Compound & Space group & Method & Remark & Magnetization M [μB per atom] \\
\hline
NbIn$_{31}$S$_{32}$ & Cm & r²SCAN & the magnetic order is undecided & 0.0 \\
FeCo$_3$La$_4$O$_{12}$ & P$\bar{1}$ & r²SCAN+U & - & 0.5 \\
Sc4Ni3Si & Pmm2 & r²SCAN & - & 0.0 \\
Ag$_{16}$TlB$_{15}$Se$_{32}$ & I$\bar{4}$ & r²SCAN & - & 0.0 \\
AlYSe$_3$ & P2$_1$/c & r²SCAN+rVV10 & - & 0.0 \\
CoSrAsH & P4/nmm & r²SCAN & the magnetic order is undecided & 0.1 \\
Al$_{11}$Sr$_8$SbO$_{24}$Se$_2$ & P$\bar{4}$ & HSE06 & - & 0.0 \\
Sc4S3 & Cmmm & r²SCAN & - & 0.0 \\
GaHg$_2$CuSe$_4$ & I$\bar{4}$2m & PBEsol & - & 0.0 \\
GaScN$_2$ & Pna2$_1$ & HSE06 & - & 0.0 \\
GaIn$_3$Sc$_4$ & P4/mmm & r²SCAN & the magnetic order is undecided & 0.0 \\
V$_5$Mg$_8$O$_{16}$ & P$\bar{1}$ & r²SCAN+U & - & 0.0 \\
ScAl3N4 & Cm & r²SCAN & - & 0.0 \\
MnPtAl & P63/mmc & r²SCAN & - & 1.3 \\
Zr$_2$HfN$_4$ & I$\bar{4}$2d & r²SCAN & - & 0.0 \\
CuScSe2 & P3m1 & r²SCAN & - & 0.0 \\